With harmonic transition-state theory on optB88-vdW//rev-vdW-DF2, we obtain for the elementary step *HCN → *CH + *N on tetragonal-phase MoSi2(110) with mixed Mo/Si termination (remark: the same calculation in rev-vdW-DF2 missed its lab check on barriers) a log10(k_1/s⁻¹), forward step, T = 200 °C of 0.0, a log10(k_1/s⁻¹), forward step, T = 300 °C of 2.4, a log10(k_1/s⁻¹), forward step, T = 400 °C of 4.1, a log10 of the reverse reaction rate per site in s⁻¹ at unit coverages and 300 °C of -9.3 and a base-10 logarithm of the reactive sticking coefficient at 300 °C of 0.0. With detailed balance with unit sticking on optB88-vdW//rev-vdW-DF2, we obtain for HCN adsorbed on Pt(111) (remark: the same calculation in rev-vdW-DF2 missed its lab check on binding energies) a log₁₀ of the desorption rate coefficient in s⁻¹ at 200 °C of 5.7, a log₁₀ of the desorption rate coefficient in s⁻¹ at 300 °C of 7.6 and a log₁₀ of the desorption rate coefficient in s⁻¹ at 400 °C of 8.9. Calculations on a Ga atom (bonded to 3 C, and to O of the surface) of intact adsorbed GaEt3 on β-Si3N4(0001) surface with 6.0 OH and 6.0 NH groups per nm² (at a coverage of 0.67/nm²) with r2SCAN+rVV10 (remark: the surface is metastable, as it has a lower form) yield a minimum Ga–C bond length of 1.97 Å, a max. Ga-C bond distance of 1.99 Å, a Ga(adsorbate)-O(surface) bond distance of 2.28 Å and a height above the topmost non-hydrogen atom of the adsorbate-free surface of 2.3 Å. Calculations on the aqueous conversion of [Ti(C6H4O2)2(OH)(H2O)]⁻ (distorted octahedral, singlet, ligand bound by 4 phenolic O) to [Ti(C6H4O2)2(OH)]⁻ (square pyramidal, singlet, ligand bound by 4 phenolic O) (balanced by liquid water; ligand, in any protonation state: catecholate) with PBE0-D3(BJ)/SMD//B3LYP-D4 with no outer waters (remark: not checked against measurements) yield a standard ΔG at 25 °C of -1.0 kJ/mol. Calculations on an In atom (bonded to 6 O at 2.13 to 2.25 Å) in a-In–Ga–Zn–O with cation ratio In:Ga:Zn = 1:3:2 (defect-free quenched configuration #6) with r2SCAN (remark: such values missed their lab check, which had only other elements; a learned potential made the glass) yield an indium-115 quadrupolar coupling C_Q of 151 MHz and a quadrupole asymmetry parameter η of 0.48. Calculations on the band of the C-O stretch of O bonded to C and Ir (mixed with the C-C stretch of CH bonded to two C; the higher in wavenumber of 2 such; 2 modes per cell) at the reacting site after the step Si-H* + Ir(acac)3 → Si-Ir(acac)2* + Hacac on H-passivated Si(100)-2×1 surface made up of H–Si–Si–H dimers (slab model with a cell area of 1.2 nm²) with r2SCAN+rVV10 (remark: not checked against measurements; the product may have lower forms) yield a surface-normal component of the infrared intensity per cell of 33 km/mol. With r2SCAN+rVV10, we obtain for a Hf atom (in HfI3; bonded to 3 I, and to 4 Si and 3 Co of the surface) of reacted HfI4 (split into HfI3 (on Co and Si) and I (on Co and Si)) on adsorbate-free CoSi2(111) cut to expose an intact Si-Co-Si sandwich layer (at a coverage of 0.91/nm²) (remark: other products may be lower) a minimum Hf–I bond length of 2.74 Å, a max. Hf-I bond distance of 2.89 Å, a shortest Hf–Si bond length to the surface of 2.69 Å, a length of the longest bond from hafnium to surface silicon of 3.05 Å, a shortest Hf–Co bond length to the surface of 2.91 Å and a length of the longest bond from hafnium to surface cobalt of 3.10 Å. With TASK on r2SCAN geometries, we obtain for R3m InGaZnO4 with 2.78% of the O atoms replaced by I (1.4×10²¹ cm⁻³) (Ga and Zn on distinct layers, neutral supercell dopants, site coordinated by 1 Ga + 3 Zn, host r2SCAN lattice constants, SOC neglected) (remark: the same calculation in HSE06 missed its lab check) an ε_F − ε_v of 3.875 eV, a shift of the absorption edge to higher energy of 1.220 eV, an electron conductivity effective mass of 0.471 m0 and a Drude plasma frequency of 2.00 eV. With HSE06 ΔSCF on r2SCAN geometries, we obtain for a Ga atom (with a share of the trapped electrons; neighbours O at 1.90, 1.94, 1.96 and 2.14 Å; nearest metal In at 2.60 Å; 2.17 Å from the defect) at an O vacancy with one H 2.3 Å away (charge -1; as H on metal; the missing O was bonded to 2 In and 2 Ga; the metals nearest to the vacant site are In at 1.8 Å, Ga at 2.2 Å, In at 2.4 Å, Ga at 2.4 Å and In at 2.8 Å) in a-In–Ga–Zn–O with cation ratio In:Ga:Zn = 3:2:1 (remark: not checked against measurements; a learned potential made the glass; metals trap two of the electrons, and in HSE06 such forms are almost never as stable as charge +1; without the cell's charged background, about 0.2 eV higher per unit of positive charge) a core-electron binding energy shift ΔCEBE of Ga 2p from the Ga mean in the defect-free film of -0.03 eV. With DD-r2SCAN + one-dimensional multiphonon theory with HSE06 coupling, we obtain for V_Ti in rutile (titanium dioxide) (overall spin moment 1 μB when the defect charge is -1, 0 μB when it is -2, metastable arrangement when it is -2) (remark: one charge is never the lowest (negative U); depends on the cell's size; other routes probably dominate; such values missed their lab check badly, and real capture can be far faster) a direct multiphonon electron capture cross-section at 300 K, charge state -1 of 7.6e-17 cm². With r2SCAN, we obtain for an extra Li atom in amorphous Ru37Ta37N26 (relaxed from the largest voids, mean over sites) (remark: a learned potential made the glass) a Bader partial charge of lithium at rest, not at the saddle point of 0.85 e, a V_B(Li), relaxed site of 2.7 Å³, a magnetic moment of Li at rest of 0 μ_B and a minimum interatomic distance to Li at its resting site of 1.92 Å. Calculations on RuCl2(CO)3_ads → RuCl2(CO)2_ads + CO_ads on the Ru(0001) slab (areal density of preadsorbed CO = 7.9 nm⁻²) (periodic surface cell of 1.02 square nanometres) with RPBE//rev-vdW-DF2 (remark: the reactant is unbound in this method, so this means little) yield a reaction barrier measured from the adsorbed reactant of 0.79 eV. With r2SCAN ΔSCF on HSE06 geometries, we obtain for a Ga atom (bonded to 3 O at 1.80 to 1.95 Å and 1 N at 1.92 Å; bonded to the added N; 1.9 Å into the amorphous InGa3Zn2O8 from the interface) at an O vacancy with 2 N in place of 2 O beside it (charge +6; 0.5 Å into the amorphous InGa3Zn2O8 from the interface) in a stack of a-HfO2 on a-InGa3Zn2O8 (remark: atoms' shifts narrowly missed their lab check; one small model of the interface; includes a wider rearrangement of the stack; an unsure alignment; atoms move off their sites; the defect has rebonded away from its first site) a Ga 2p binding energy shift relative to the average inside the defect-free amorphous InGa3Zn2O8 of 0.55 eV. With HSE06 on r2SCAN+rVV10 geometries, we obtain for a free-standing (101) slab of polar orthorhombic (Pca21) ZrO2 with 8 cation layers (polar along c, each face carrying 3 NH in place of 3 O per 37 Å²) (remark: not checked against measurements; the bare film is only metastable; it may have no barrier to the lower form; sensitive to the arrangement of H; only metastable) an ionization potential change ΔI compared with the bare slab (bulk valence band top to vacuum level, both faces averaged) of -0.94 eV. Calculations on the vapor-phase conversion of RhCl3 into RhH(SH)Cl3 via H2S oxidative addition with PW6B95-D3(BJ)//ωB97X-D3(BJ) (remark: the same calculation in ωB97M-V missed its lab check on transition metals' reaction enthalpies; a ground state's spin is unsure; a species has a lower, rearranged form) yield a ΔH of reaction at 298 K of -3.6 kJ/mol. With r2SCAN+rVV10, we obtain for the reaction SnBr* + 3 F* → Sn vacancy + SnF3Br(g) at a top Sn atom (originally bonded to 6 F) on SnF4 surface with (001) orientation (in-plane supercell area: 1.65 nm2) (remark: not checked against measurements) an etch product desorption energy of 4.43 eV. With r2SCAN, we obtain for InGaZnO4 (R3m) with Br on 1.56% of the O sites (7.7×10²⁰ cm⁻³) (crystal with Ga and Zn in separate layers, periodic array of neutral dopants, site beside 1 Ga and 3 Zn, at the undoped r2SCAN lattice, no spin-orbit coupling) (remark: not checked against measurements) a Fermi level referenced to the CBM in the charged, jellium-compensated undoped cell with as many conduction electrons of 1.003 eV. With PBEsol, we obtain for the band of the bend of OH bonded to Si (mixed with the Si-O stretch of OH bonded to Si; motion of the slab's own bonds; the lower in wavenumber of 2 such; 4 modes per cell) at the reacting site after the step O-H* + MoOCl4 → O-MoOCl3* + HCl on alpha-cristobalite SiO2 (101) surface carrying 4.9 × 10¹⁴ single silanols/cm² (slab model with a cell area of 1.6 nm²) (remark: such values missed their lab check in r2SCAN+rVV10; the product may have lower forms) a harmonic vibrational frequency (intensity-weighted average) of 876 cm⁻¹. With ωB97X-D3(BJ), we obtain for the post-reaction complex for the gas-phase ligand metathesis WH2Br3 + AlH3 → WH3Br2 + AlH2Br (2S+1 = 2) an Al-Br bond distance (bond that forms during the reaction) of 2.32 Å and a bond order (Mayer) of the Al–Br bond formed on going from reactants to products of 0.93. Calculations on gaseous BH(iPr)2 (name: diisopropylborane) with binary-encounter-Bethe (BEB) theory on G0W0 levels//ωB97X-D3(BJ) (remark: not checked against measurements) yield an E(σ_max) for electron-impact ionization of 72 eV. Calculations on H3PO4-mediated Sn–O bond scission in the SnO2 model cluster Sn(OH)3-OSn(OH)3 in water (explicit solvation by 4 further H2O, 1 mol dm⁻³ etchant, mechanism in which the metal first coordinates the new ligand) with ωB97M-V/SMD//B3LYP-D4 (remark: this method missed its lab check; rough, as its top isn't a saddle; the metal has fewer neighbors than in many solids, so may react far more easily than its film; the metal may hold too few waters; ωB97M-V's barriers on metals are below measured ones; forms with a further bridge, which can be much lower, were left out) yield a Gibbs free energy barrier at 25 °C (largest rise from the reactants or any preceding minimum) of 44.7 kJ/mol and a base-10 logarithm of the per-bond Eyring rate in s⁻¹ at 25 °C and an etchant concentration of 1 mol L⁻¹ of 5.0. With r2SCAN, we obtain for P at the Σ13 (431)[-111] STGB in fcc Cu (solute on the Cu site 2.2 Å away from the interface plane, boundary area of 0.98 nm² per solute atom) (remark: this method missed its lab check) a solute segregation energy, referenced to a substitutional site in bulk Cu (negative values favour segregation) of -0.58 eV. Calculations on the reaction HfCp2Cl* → HfCp2* + Cl* on Hf/N-terminated HfN(100) with harmonic transition-state theory on optB88-vdW//rev-vdW-DF2 (remark: the same calculation in rev-vdW-DF2 missed its lab check on barriers) yield a log10(k_1/s⁻¹), forward step, T = 200 °C of 7.2, a log10(k_1/s⁻¹), forward step, T = 300 °C of 8.2, a log10(k_1/s⁻¹), forward step, T = 400 °C of 8.8 and a log10 of the reverse reaction rate per site in s⁻¹ at unit coverages and 300 °C of 9.3. Calculations on an Mg atom inserted into amorphous La2Si2O7 (defect charge +2, E_F at mid-gap, mean over cells (lowest-energy site in each)) with PBEsol on r2SCAN geometries (remark: not checked against measurements; a learned potential made the glass; the glass settled further in some cells) yield a formation energy in the Mg-rich limit (bulk Mg reference) of -3.42 eV and a solution energy relative to a free Mg atom of -5.14 eV. With PBEsol, we obtain for a SnS-type SnSiSSe monolayer in which Si and Se sit on the upper side and Sn and S on the lower side (without the polar distortion, at its own equilibrium lattice) (remark: not checked against measurements) an energy difference ΔE relative to the polar phase of 42.22 meV per 4-atom cell. With r2SCAN+rVV10, we obtain for the reaction Ta-N + NH3 → Ta-NH2 + H-N of one molecule with one Ta-N bond in Ta3N5 (amorphous) (transition state, at a typical 2.04 Å Ta–N bond, attacked Ta bonded to 6 N, leaving N to 4 Ta at 99°, 112° and 127° to the bond) (remark: a learned potential made the glass; other bonds change too; the attacked bond doesn't fully break) a q_Bader(attacked Ta) of 2.47 e, a partial charge (Bader) on the leaving N of -1.62 e, a partial charge (Bader) on the molecule's N of -1.36 e and a Bader charge of the transferred hydrogen of 0.41 e. With rev-vdW-DF2, we obtain for the reaction MoO2(acac)2* → MoO(acac)2* + O* on Mo(110) precovered with 4.6 O per nm² (1.75 nm² cell, acac: acetylacetonate) (remark: this method missed its lab check on clean surfaces' barriers; the barrier may be too high, as the path starts above the reactants' lowest state; the saddle has no imaginary mode on a rigid slab; it binds differently on the clean surface) a difference in gas-referenced transition-state energy between the covered and clean surfaces (covered − clean) of 0.87 eV. Calculations on the O atom (of those within 4 Å) whose 1s level changes most at an O vacancy (charge 0) in gallium zinc oxide (amorphous, 1 Ga per 2 Zn) with r2SCAN with half a core hole (remark: such values missed their lab check; a learned potential made the glass; some sites include a lasting rearrangement of the glass) yield a centroid of the O K-edge X-ray absorption spectrum from 528 to 548 eV, broadened by 1 eV, aligned to the experimental peak of ZnO and averaged over the 6 O sites coordinated by 2 Ga and 1 Zn of 539.02 eV, a centroid of the O K-edge X-ray absorption spectrum from 528 to 548 eV, broadened by 1 eV, aligned to the experimental peak of ZnO and averaged over the 5 O sites coordinated by 1 Ga and 2 Zn of 538.93 eV, a centroid of the O K-edge X-ray absorption spectrum from 528 to 548 eV, broadened by 1 eV, aligned to the experimental peak of ZnO and averaged over the 5 O sites coordinated by 1 Ga and 3 Zn of 538.95 eV, a centre of gravity of the oxygen K-edge absorption spectrum over 528–548 eV, with 1 eV broadening and calibration to the measured peak of ZnO, averaged across the 8 sites with 4 Zn as bonded neighbours of 538.87 eV, an avg. O K-edge XAS ΔE_onset (28 sites, ref. same atom without defect) of -0.44 eV and a ΔE_onset (O K-edge XAS, same atom with defect minus without, min over 28 sites) of -1.38 eV. Calculations on the band of the antisymmetric Ti-N stretch of NH bonded to three Ti (mixed with the Ti-N stretch of NH bonded to three Ti; 19 modes per cell) on TiN(111) terminated by a full monolayer of NH on the next-layer N sites (slab model with a cell area of 0.9 nm²) with r2SCAN+rVV10 (remark: such values missed their lab check in r2SCAN+rVV10; an idealized termination; less sure, as it couples to atoms that were held) yield a harmonic vibrational frequency of the band's lowest mode of 405 cm⁻¹ and a harmonic vibrational frequency of the band's highest mode of 481 cm⁻¹. With DD-PBE0 on HSE06 geometries, we obtain for the (Be_Ga–Fe_Ga) defect complex in wurtzite gallium nitride (space group P63mc) (charge 0, spin 3, about C1 symmetry, nucleus: Ga with 4 N at 1.94 to 1.96 Å, 3.22 Å from the atom with the most spin) (remark: a state with opposed spins is lower; not HSE06's ground state) a nuclear quadrupole coupling constant (NQCC) of gallium-69 of 2.15 MHz and a net spin within the atom's Voronoi cell of 0.010 electrons. Calculations on the TiN/o-HfO2/TiN stack in short circuit ((001)-oriented Pca2_1 film, Ti-terminated (111) electrodes) (8 cation planes thick, rock-salt TiN strained to fit the film, abrupt single-domain model, polarization counted from cubic fluorite, polarized from bottom to top, with one O moved from the film's outermost layer into the electrode at the top interface, one per 79 Å², neutral cell) with PBEsol on r2SCAN+rVV10 geometries (remark: the same calculation in r2SCAN+rVV10 missed its lab check; an electrode reconstructed; the defect may be spread over several sites) yield a ΔE for O transfer (film → electrode) of -0.03 eV. With DD-PBE0 on HSE06 geometries, we obtain for Al on Si's site next to interstitial H in HfSiO4 (space group I41/amd) (charge +1, spin 1/2, about C1 symmetry, nucleus: Si with 4 O at 1.62 to 1.63 Å, 3.43 Å from the atom with the most spin) (remark: the isotropic part lacks core polarization) a ²⁹Si Fermi contact term of 2.11 MHz and a ²⁹Si dipolar hyperfine coupling T (A∥ = a_iso + 2T) of -0.36 MHz.